DFT results

Q: What does r²SCAN shifted to the HSE06 gap give for Tl₂CdF₈ (thallium cadmium fluoride) [C2/m]?
A: The long-wavelength index of refraction is 1.63, the electronic contribution to the dielectric constant is 2.65, the real refractive index (589 nm) is 1.65, the Δn (long-wavelength limit) is 0.078, the birefringence Δn at 589 nm is 0.085 and the Abbe coefficient is 31.

Q: What does r²SCAN shifted to the HSE06 gap + spin-orbit coupling give for KPbBiBr₆ (potassium lead bismuth bromide) [P3̄1c]?
A: The long-wavelength index of refraction is 2.10, the electronic contribution to the dielectric constant is 4.40, the real refractive index (589 nm) is 2.25, the Δn (long-wavelength limit) is 0.034, the birefringence Δn at 589 nm is 0.047 and the Abbe coefficient is 8.4.

Q: What does r²SCAN+rVV10 shifted to the HSE06 gap give for NaGaTe₂ (sodium gallium telluride) [I4/mcm]?
A: The long-wavelength index of refraction is 2.89, the electronic contribution to the dielectric constant is 8.34, the real refractive index (589 nm) is 3.44, the Δn (long-wavelength limit) is 0.334, the birefringence Δn at 589 nm is 0.362 and the E_onset (direct absorption, α = 1/μm) is 2.18 eV.

Task: estimate the r²SCAN+U shifted to the HSE06 gap result for La2ZnCoO6 [R-3].
Answer: long-wavelength index of refraction 2.55, electronic contribution to the dielectric constant 6.52, real refractive index (589 nm) 2.85, Δn (long-wavelength limit) 0.039, birefringence Δn at 589 nm 0.056 and E_onset (direct absorption, α = 1/μm) 2.51 eV

Task: estimate the r²SCAN shifted to the HSE06 gap result for KHgScF₆ (potassium mercury scandium fluoride) [P3̄1c].
Answer: long-wavelength index of refraction 1.48, electronic contribution to the dielectric constant 2.19, real refractive index (589 nm) 1.49, Δn (long-wavelength limit) 0.044, birefringence Δn at 589 nm 0.047 and Abbe coefficient 57

Q: What does r²SCAN+rVV10 shifted to the HSE06 gap give for C4H8N3O3P [P21]?
A: The long-wavelength index of refraction is 1.70, the electronic contribution to the dielectric constant is 2.91, the real refractive index (589 nm) is 1.74, the Δn (long-wavelength limit) is 0.204, the birefringence Δn at 589 nm is 0.238 and the Abbe coefficient is 22.

Q: What does r²SCAN shifted to the HSE06 gap give for K₂Re₃Se₆ (potassium rhenium selenide) [C2/c]?
A: The long-wavelength index of refraction is 2.87, the electronic contribution to the dielectric constant is 8.22, the real refractive index (589 nm) is 3.26, the Δn (long-wavelength limit) is 0.085, the birefringence Δn at 589 nm is 0.135 and the E_onset (direct absorption, α = 1/μm) is 2.26 eV.

Q: What does r²SCAN+U shifted to the HSE06 gap give for LaCoSeO6 [P312]?
A: The long-wavelength index of refraction is 2.04, the electronic contribution to the dielectric constant is 4.16, the real refractive index (589 nm) is 2.09, the Δn (long-wavelength limit) is 0.061, the birefringence Δn at 589 nm is 0.073 and the Abbe coefficient is 29.

Task: estimate the r²SCAN shifted to the HSE06 gap result for LiYb2Cl5 [C2/c].
Answer: long-wavelength index of refraction 1.83, electronic contribution to the dielectric constant 3.33, real refractive index (589 nm) 1.86, Δn (long-wavelength limit) 0.020, birefringence Δn at 589 nm 0.023 and Abbe coefficient 29

Q: What does r²SCAN shifted to the HSE06 gap give for CaTcO₄Br [C2/m]?
A: The long-wavelength index of refraction is 1.85, the electronic contribution to the dielectric constant is 3.43, the real refractive index (589 nm) is 1.94, the Δn (long-wavelength limit) is 0.006, the birefringence Δn at 589 nm is 0.033 and the Abbe coefficient is 8.9.

Task: estimate the r²SCAN+rVV10 shifted to the HSE06 gap result for C₄H₁₈B₁₂ [C2/c].
Answer: long-wavelength index of refraction 1.79, electronic contribution to the dielectric constant 3.19, real refractive index (589 nm) 1.81, Δn (long-wavelength limit) 0.032, birefringence Δn at 589 nm 0.032 and Abbe coefficient 39

Task: estimate the r²SCAN shifted to the HSE06 gap result for Mg₂RhO₂(BO₃) [Pbam].
Answer: long-wavelength index of refraction 1.97, electronic contribution to the dielectric constant 3.87, real refractive index (589 nm) 2.02, Δn (long-wavelength limit) 0.124, birefringence Δn at 589 nm 0.156 and Abbe coefficient 25

Q: What does r²SCAN shifted to the HSE06 gap give for calcite-type AlBO3 [R-3c]?
A: The long-wavelength index of refraction is 1.71, the electronic contribution to the dielectric constant is 2.92, the real refractive index (589 nm) is 1.72, the Δn (long-wavelength limit) is 0.067, the birefringence Δn at 589 nm is 0.069 and the Abbe coefficient is 93.

Q: What does r²SCAN+rVV10 shifted to the HSE06 gap give for YSbSe3 [R-3]?
A: The long-wavelength index of refraction is 3.26, the electronic contribution to the dielectric constant is 10.7, the real refractive index (589 nm) is 4.24, the Δn (long-wavelength limit) is 0.004, the birefringence Δn at 589 nm is 0.025 and the E_onset (direct absorption, α = 1/μm) is 1.92 eV.

Task: estimate the r²SCAN shifted to the HSE06 gap result for NaP₄N₇ [C2/c].
Answer: long-wavelength index of refraction 1.95, electronic contribution to the dielectric constant 3.81, real refractive index (589 nm) 1.98, Δn (long-wavelength limit) 0.040, birefringence Δn at 589 nm 0.044 and Abbe coefficient 46

Task: estimate the r²SCAN+rVV10 shifted to the HSE06 gap result for C30H34 [P-1].
Answer: long-wavelength index of refraction 1.93, electronic contribution to the dielectric constant 3.74, real refractive index (589 nm) 2.02, Δn (long-wavelength limit) 0.576, birefringence Δn at 589 nm 0.791 and E_onset (direct absorption, α = 1/μm) 1.45 eV

Task: estimate the r²SCAN+rVV10 shifted to the HSE06 gap result for NpBr₃ (neptunium tribromide) [P6₃/m].
Answer: long-wavelength index of refraction 2.03, electronic contribution to the dielectric constant 4.12, real refractive index (589 nm) 2.08, Δn (long-wavelength limit) 0.054, birefringence Δn at 589 nm 0.060 and Abbe coefficient 30

Q: What does r²SCAN shifted to the HSE06 gap give for Rb3Ca2CdF9 [P-3m1]?
A: The long-wavelength index of refraction is 1.45, the electronic contribution to the dielectric constant is 2.11, the real refractive index (589 nm) is 1.46, the Δn (long-wavelength limit) is 0.000, the birefringence Δn at 589 nm is 0.000 and the Abbe coefficient is 94.

Task: estimate the r²SCAN+rVV10 shifted to the HSE06 gap result for CuC₆H₈O₄·2H₂O [P1̄].
Answer: long-wavelength index of refraction 1.61, electronic contribution to the dielectric constant 2.60, real refractive index (589 nm) 1.63, Δn (long-wavelength limit) 0.124, birefringence Δn at 589 nm 0.133 and Abbe coefficient 56

Q: What does r²SCAN+rVV10 shifted to the HSE06 gap give for C₂H₃N₅O₂ [P2₁2₁2₁]?
A: The long-wavelength index of refraction is 1.78, the electronic contribution to the dielectric constant is 3.17, the real refractive index (589 nm) is 1.82, the Δn (long-wavelength limit) is 0.411, the birefringence Δn at 589 nm is 0.456 and the Abbe coefficient is 29.

Q: What does r²SCAN+rVV10 shifted to the HSE06 gap give for ordered Mg₀.₇₅Zn₀.₂₅Cl₂ [R3̄m]?
A: The long-wavelength index of refraction is 1.74, the electronic contribution to the dielectric constant is 3.02, the real refractive index (589 nm) is 1.76, the Δn (long-wavelength limit) is 0.029, the birefringence Δn at 589 nm is 0.031 and the Abbe coefficient is 51.

Task: estimate the r²SCAN+rVV10 shifted to the HSE06 gap result for C6H10Cl2N4 [P21/c].
Answer: long-wavelength index of refraction 2.00, electronic contribution to the dielectric constant 3.98, real refractive index (589 nm) 2.30, Δn (long-wavelength limit) 0.599, birefringence Δn at 589 nm 1.084 and E_onset (direct absorption, α = 1/μm) 2.01 eV

Q: What does r²SCAN shifted to the HSE06 gap give for CuHfNS [R-3m]?
A: The long-wavelength index of refraction is 2.80, the electronic contribution to the dielectric constant is 7.82, the real refractive index (589 nm) is 2.96, the Δn (long-wavelength limit) is 0.155, the birefringence Δn at 589 nm is 0.188 and the E_onset (direct absorption, α = 1/μm) is 3.45 eV.

Q: What does r²SCAN+U shifted to the HSE06 gap give for LiIn₂CrF₆ (lithium indium chromium fluoride) [Fm3̄m]?
A: The long-wavelength index of refraction is 1.89, the electronic contribution to the dielectric constant is 3.58, the real refractive index (589 nm) is 1.95, the Abbe coefficient is 19, the E_onset (direct absorption, α = 1/μm) is 3.56 eV and the theoretical absorption edge offset above Eg is 0.36 eV.

Q: What does r²SCAN+rVV10 shifted to the HSE06 gap give for C₁₃H₁₈ClNO₂S [P1̄]?
A: The long-wavelength index of refraction is 1.70, the electronic contribution to the dielectric constant is 2.89, the real refractive index (589 nm) is 1.73, the Δn (long-wavelength limit) is 0.175, the birefringence Δn at 589 nm is 0.199 and the Abbe coefficient is 35.

Q: What does r²SCAN+rVV10 shifted to the HSE06 gap give for C₁₄H₁₈N₄O₂S₂Si [C2]?
A: The long-wavelength index of refraction is 1.78, the electronic contribution to the dielectric constant is 3.17, the real refractive index (589 nm) is 1.84, the Δn (long-wavelength limit) is 0.226, the birefringence Δn at 589 nm is 0.259 and the Abbe coefficient is 17.

Task: estimate the r²SCAN shifted to the HSE06 gap result for orthorhombic dicalcium germanide.
Answer: long-wavelength index of refraction 3.59, electronic contribution to the dielectric constant 12.9, real refractive index (589 nm) 4.69, Δn (long-wavelength limit) 0.126, birefringence Δn at 589 nm 0.972 and E_onset (direct absorption, α = 1/μm) 1.16 eV

Task: estimate the r²SCAN+U shifted to the HSE06 gap result for CaNi2Fe(PO4)3 [Imma].
Answer: long-wavelength index of refraction 1.77, electronic contribution to the dielectric constant 3.12, real refractive index (589 nm) 1.80, Δn (long-wavelength limit) 0.017, birefringence Δn at 589 nm 0.031 and Abbe coefficient 26

Q: What does r²SCAN shifted to the HSE06 gap give for PbCrPa2O8 [Cmmm]?
A: The long-wavelength index of refraction is 3.04, the electronic contribution to the dielectric constant is 9.22, the Δn (long-wavelength limit) is 0.861, the birefringence Δn at 589 nm is 1.842, the E_onset (direct absorption, α = 1/μm) is 0.79 eV and the theoretical absorption edge offset above Eg is 0.07 eV.

Q: What does r²SCAN shifted to the HSE06 gap give for K₂F₁₃ (potassium fluoride) [P1̄]?
A: The long-wavelength index of refraction is 1.53, the electronic contribution to the dielectric constant is 2.36, the real refractive index (589 nm) is 1.58, the Δn (long-wavelength limit) is 0.458, the birefringence Δn at 589 nm is 0.524 and the Abbe coefficient is 16.

Task: estimate the r²SCAN+U shifted to the HSE06 gap result for CrVO4-type vanadium(III) phosphate.
Answer: long-wavelength index of refraction 1.84, electronic contribution to the dielectric constant 3.39, real refractive index (589 nm) 1.88, Δn (long-wavelength limit) 0.178, birefringence Δn at 589 nm 0.209 and Abbe coefficient 28

Task: estimate the r²SCAN shifted to the HSE06 gap result for Al₂VO₄(OH)₃ [C2/m].
Answer: long-wavelength index of refraction 1.74, electronic contribution to the dielectric constant 3.02, real refractive index (589 nm) 1.77, Δn (long-wavelength limit) 0.035, birefringence Δn at 589 nm 0.039 and Abbe coefficient 32